First-principles data

Within r2SCAN, MnNZn (R3m, No. 160) is found to have an electrons per atom (filled shells, Zn 3d) of 9.9, a band centre from the Fermi level (filled shells, Zn 3d) of -7.43 eV, an electrons per atom (filled shells, Mn 3d) of 5.5, a band centre from the Fermi level (filled shells, Mn 3d) of -3.10 eV, an electrons per atom (filled shells, N 2p) of 4.3 and a band centre from the Fermi level (filled shells, N 2p) of -4.54 eV.
Within r2SCAN, CoIn$_2$ (P$\bar{1}$, No. 2) is found to have a calculated band gap of 0.00 eV.
GaIr$_2$Mg$_8$ (C2/m, No. 12) was studied in r2SCAN, where its interband ε2 (0.5 eV) equals 63, its interband ε2 (0.75 eV) equals 48, its interband ε2 (1 eV) equals 48, its interband ε2 (1.25 eV) equals 36, its interband ε2 (1.5 eV) equals 34 and its interband ε2 (2 eV) equals 26.
H$_2$O$_7$P$_2$Yb (C2/c, No. 15) was studied in r2SCAN, where its mean Bader charge (Yb) equals 1.72 e, its mean Bader charge (H) equals 0.67 e, its mean Bader charge (P) equals 3.87 e and its mean Bader charge (O) equals -1.54 e.
Ge$_3$SeTe$_2$ (C2/m, No. 12) was studied in r²SCAN+rVV10 shifted to the HSE06 gap, where its refractive index at long wavelengths equals 7.72, its electronic permittivity equals 59.6, its refractive index at 589 nm equals 4.32, its birefringence at long wavelengths equals 0.065, its birefringence at 589 nm equals 0.385 and its onset of direct absorption at 1 per μm equals 0.49 eV.
ScNiRhGa (F-43m) was studied in r2SCAN, where its volume equals 14.3 Å³ per atom.
SrSn$_2$Br$_6$·5H$_2$O (C2/c, No. 15) was studied in r²SCAN+rVV10, where its elastic constant (C44) equals 7.5 GPa, its elastic constant (C55) equals 6.9 GPa, its elastic constant (C66) equals 7.8 GPa, its elastic constant (C15) equals 2.0 GPa, its elastic constant (C25) equals 1.2 GPa and its elastic constant (C35) equals -3.1 GPa.
O$_{10}$Th$_4$U (R$\bar{3}$m, No. 166) was studied in r²SCAN+U, where its calculated band gap equals 1.35 eV.
Within r²SCAN+rVV10, S$_9$Sb$_8$Se$_3$ (P$\bar{1}$, No. 2) is found to have a band centre from the valence band top (filled shells, S 3p) of -2.67 eV.
Ni$_4$Zr$_3$ (R$\bar{3}$, No. 148) was studied in r2SCAN, where its interband ε2 (3 eV) equals 16 and its interband ε2 (5 eV) equals 9.0.
Within r2SCAN, Hf3Mn2Pt (P4/mmm) is found to have a nearest neighbours (Hf–Mn) of 2.68 Å and a nearest neighbours (Hf–Pt) of 2.85 Å.
Ba$_2$O$_6$PuSc (Fm$\bar{3}$m, No. 225) was studied in r²SCAN shifted to the HSE06 gap, where its refractive index at long wavelengths equals 2.07, its electronic permittivity equals 4.28, its refractive index at 589 nm equals 2.13, its onset of direct absorption at 1 per μm equals 2.73 eV, its calculated onset above band gap equals 0.03 eV and its onset of direct absorption at 10 per μm equals 4.11 eV.